Calculated properties

the reaction Al(N(CH3)2)(CH3)* → Al(N(CH3)2)* + CH3* on Mo(111) was studied in harmonic transition-state theory on optB88-vdW//rev-vdW-DF2 (remark: the same calculation in rev-vdW-DF2 missed its lab check on barriers), where its log10 k_fwd (s⁻¹) at 200 °C equals 10.1, its log10 k_fwd (s⁻¹) at 300 °C equals 10.8, its log10 k_fwd (s⁻¹) at 400 °C equals 11.3 and its log10 kb (s⁻¹ per site, unit coverages) at 300 °C equals 10.0.
TiI_ad → Ti_ad + I_ad on TiN (100) (N/Ti termination) was studied in harmonic transition-state theory on r2SCAN+rVV10//rev-vdW-DF2 (remark: the same calculation in rev-vdW-DF2 missed its lab check on barriers), where its log10 k_fwd (s⁻¹) at 200 °C equals 0.0, its log10 k_fwd (s⁻¹) at 300 °C equals 2.1, its log10 k_fwd (s⁻¹) at 400 °C equals 3.5 and its log10 kb (s⁻¹ per site, unit coverages) at 300 °C equals 12.7.
Within harmonic transition-state theory on optB88-vdW//rev-vdW-DF2, the reaction HF* → F* + H* on Rh(111) precovered with 11.9 O per nm² (1.01 nm² cell) (remark: the same calculation in rev-vdW-DF2 missed its lab check on clean surfaces' barriers) is found to have a log10 k_fwd (s⁻¹) at 200 °C of 0.8, a log10 k_fwd (s⁻¹) at 300 °C of 2.6, a log10 k_fwd (s⁻¹) at 400 °C of 4.0, a log10 kb (s⁻¹ per site, unit coverages) at 300 °C of 9.7 and a log10 of the reactive sticking coefficient at 300 °C, neglecting site blocking by the layer of -9.8.
the elementary step *CH2NH → *CH2N + *H on tetragonal-phase MoSi2(110) with mixed Mo/Si termination was studied in harmonic transition-state theory on rev-vdW-DF2 (remark: this method missed its lab check on barriers), where its log10 k_fwd (s⁻¹) at 200 °C equals 0.0, its log10 k_fwd (s⁻¹) at 300 °C equals 2.4, its log10 k_fwd (s⁻¹) at 400 °C equals 4.1, its log10 kb (s⁻¹ per site, unit coverages) at 300 °C equals 0.1 and its log10 of the reaction probability per incident gas molecule at 300 °C equals 0.0.
Within harmonic transition-state theory on r2SCAN+rVV10//rev-vdW-DF2, NHNH_ad → 2 NH_ad on Ru(0001) (remark: the same calculation in rev-vdW-DF2 missed its lab check on barriers) is found to have a log10 k_fwd (s⁻¹) at 200 °C of 5.9, a log10 k_fwd (s⁻¹) at 300 °C of 7.2, a log10 k_fwd (s⁻¹) at 400 °C of 8.1, a log10 kb (s⁻¹ per site, unit coverages) at 300 °C of -14.3 and a log10 of the reaction probability per incident gas molecule at 300 °C of 0.0.
Within harmonic transition-state theory on r2SCAN+rVV10//rev-vdW-DF2, the reaction Sc(CH3)Cp2* + H* → ScCp2* + CH4* on Al/Sc-terminated Al3Sc(111) (remark: the same calculation in rev-vdW-DF2 missed its lab check on barriers; the barrier may be far too high, as the path may not begin at the reactant's lowest pose) is found to have a log10 of the forward rate constant in s⁻¹ at 200 °C, per site at unit coverages of -1.5, a log10 of the forward rate constant in s⁻¹ at 300 °C, per site at unit coverages of 1.3, a log10 of the forward rate constant in s⁻¹ at 400 °C, per site at unit coverages of 3.2 and a log10 kb (s⁻¹ per site, unit coverages) at 300 °C of -2.4.
MoO(NH3)Cl3* → MoO(NH3)Cl2* + Cl* on the Mo/N-terminated β-Mo2N(001) surface was studied in harmonic transition-state theory on rev-vdW-DF2 (remark: this method missed its lab check on barriers), where its log10 k_fwd (s⁻¹) at 200 °C equals 7.3, its log10 k_fwd (s⁻¹) at 300 °C equals 8.3, its log10 k_fwd (s⁻¹) at 400 °C equals 9.0 and its log10 kb (s⁻¹ per site, unit coverages) at 300 °C equals 8.2.
Within harmonic transition-state theory on optB88-vdW//rev-vdW-DF2, the reaction H2* + Cl* → HCl* + H* on Al-terminated θ-CuAl2(001) precovered with 9.6 Cl per nm² (1.46 nm² of surface per periodic cell) (remark: the same calculation in rev-vdW-DF2 missed its lab check on clean surfaces' barriers; the surface itself rearranges; an adsorbed state may be short-lived; the layer has a lower arrangement that the search missed; the barrier may be too high, as the path starts above the reactants' lowest state; may include a further rebuilding of the surface) is found to have a log10 of the forward rate constant in s⁻¹ at 200 °C, per site at unit coverages of -7.5, a log10 of the forward rate constant in s⁻¹ at 300 °C, per site at unit coverages of -4.5 and a log10 of the forward rate constant in s⁻¹ at 400 °C, per site at unit coverages of -2.5.